{"compound": "BaPm2PdO5", "space_group": "P4/mbm", "method": "r2SCAN shifted to the HSE06 gap", "refractive index at 589 nm (E ⊥ c)": 2.19, "n_c(589 nm)": 2.26}
{"compound": "Sb2SeBr", "space_group": "#166", "method": "r2SCAN+rVV10", "formation energy relative to the convex hull [meV per atom]": 53, "cohesive energy [eV atom⁻¹]": 2.76, "mass density [g/cm^3]": 5.35, "SOC-corrected formation energy [eV atom⁻¹]": -0.310}
{"compound": "H2TeCl6", "space_group": "#15", "method": "r2SCAN+rVV10 shifted to the HSE06 gap", "refractive index at 589 nm for light polarized along b": 2.01, "refractive index n at 11° from [100] (λ = 589 nm)": 2.01, "refractive index at 589 nm at 22° to the c axis": 2.14}
{"compound": "Ba3Ca5", "space_group": "R-3m", "method": "r²SCAN", "mean Bader effective charge Q_B of Ba [e]": 0.09, "mean Bader effective charge Q_B of Ca [e]": 0.00}
{"compound": "HfZr2Ir3", "space_group": "Immm", "method": "r²SCAN", "color coordinate L*": 77, "redness (a*)": 1, "CIELAB b*": 5, "CIELAB chroma": 5}
{"compound": "WPd4Cu", "space_group": "Pmmm", "method": "r²SCAN", "W 5d PDOS per atom integrated over occupied states": 4.8, "normalized first moment of the occupied W 5d projected density of states about E_F [eV]": -3.16, "Pd 4d PDOS per atom integrated over occupied states": 9.3, "normalized first moment of the occupied Pd 4d projected density of states about E_F [eV]": -3.23, "Cu 3d PDOS per atom integrated over occupied states": 9.8, "normalized first moment of the occupied Cu 3d projected density of states about E_F [eV]": -2.26}
{"compound": "LaRhPtGe2", "space_group": "P4/nmm", "method": "r²SCAN", "modulus of elasticity in shear [GPa]": 57.8, "modulus of elasticity [GPa]": 152, "Poisson's ratio ν": 0.32, "mass density [g/cm^3]": 10.2, "bulk modulus −V(∂P/∂V) [GPa]": 140, "universal anisotropy index (5G_V/G_R + K_V/K_R − 6)": 0.22}
{"compound": "Cs4PbF6", "space_group": "#167", "method": "r²SCAN", "formation energy relative to the convex hull [meV per atom]": 10, "cohesive energy [eV atom⁻¹]": 3.76, "mass density [g/cm^3]": 5.16, "SOC-corrected formation energy [eV atom⁻¹]": -2.748}